Computed values

Sc2In3Ga3N8 [P3m1, no. 156]
functional: BLYP
electron effective mass: 0.18 m0

Mg4SSe2Te [P-4m2, no. 115]
functional: DFT (r2SCAN)
electron effective mass: 0.23 m0

Sr2GaPO6 [Fm-3m, no. 225]
functional: AM05
electron effective mass: 0.24 m0

Rb2NaRhI2Br4 [C2/m, no. 12]
functional: DFT-PBEsol
electron effective mass: 1.02 m0

PbLu2O4 [Cmcm, no. 63]
functional: r²SCAN+rVV10
electron effective mass: 0.44 m0

Ca3SeTe2 [Immm]
functional: DFT (r2SCAN)
remark: doubtful
electron effective mass: 0.38 m0

IrBiP [P21/c, no. 14]
functional: hybrid DFT (HSE06)
electron effective mass: 0.33 m0

Li2LuBiTe4 [P2/m]
functional: SCAN
electron effective mass: 0.23 m0

Pb2CdO2I2 [C2/m, no. 12]
functional: rVV10
electron effective mass: 0.44 m0

CsLiTeCl6 [P312, no. 149]
functional: DFT-PBEsol
electron effective mass: 1.71 m0

Li2Pb2S3 [C2/m, no. 12]
functional: DFT-PBEsol
electron effective mass: 0.25 m0

LiYS2 [P-3m1, no. 164]
functional: MS2
electron effective mass: 0.61 m0

Ga2Al2PSb3 [Cm, no. 8]
functional: hybrid DFT (HSE06)
electron effective mass: 0.13 m0

AsVO4 [I41/amd, no. 141]
functional: mTASK
electron effective mass: 0.73 m0

ZnCdHgAsI3 [Pm, no. 6]
functional: BEEF-vdW
electron effective mass: 0.14 m0

Cs2PbF6 [P-3m1, no. 164]
functional: DFT (r2SCAN)
electron effective mass: 1.05 m0

RbCa2TaO5 [Immm, no. 71]
functional: mBEEF
electron effective mass: 1.15 m0

Au2MnZrSe4 [Fmm2, no. 42]
functional: HISS
remark: doubtful
electron effective mass: 0.33 m0

La2LuAlO6 [P21/c, no. 14]
functional: TASK
remark: doubtful
electron effective mass: 4.24 m0

InAlGa2O6 [Cm, no. 8]
functional: DFT-PBEsol
electron effective mass: 0.25 m0

SrCaSn3O8 [Cm, no. 8]
functional: DFT (LDA)
electron effective mass: 0.35 m0

In4AlP5 [I-4]
functional: DFT-PBEsol
electron effective mass: 0.08 m0

Sc2InYN4 [P4mm, no. 99]
functional: mBJ
electron effective mass: 0.41 m0

K2Na2HgAs2 [R-3m, no. 166]
functional: DFT (LDA)
electron effective mass: 0.23 m0

Pb7Se5Te2 [R-3m, no. 166]
functional: optB88-vdW
remark: doubtful
electron effective mass: 0.16 m0

Sr2CuAgP2 [P-6m2, no. 187]
functional: r²SCAN-L
remark: doubtful: the gap is so narrow that the bands may be inverted
electron effective mass: 0.76 m0

InGa5Se6 [Cm, no. 8]
functional: r²SCAN+D3(BJ)
electron effective mass: 0.21 m0

Li2BeSiTe4 [I-4]
functional: DFT-PBEsol
electron effective mass: 0.56 m0

magnesium chromate(VI) [P21/c, no. 14]
functional: r²SCAN+rVV10
electron effective mass: 4.15 m0

Hf2TiS4Se2 [Cm, no. 8]
functional: r²SCAN+D3(BJ)
remark: doubtful
electron effective mass: 0.68 m0

VWO5 [P4/n, no. 85]
functional: rVV10
electron effective mass: 1.28 m0

SrCaAl2Si2O8F2 [C2]
functional: mBEEF
electron effective mass: 0.48 m0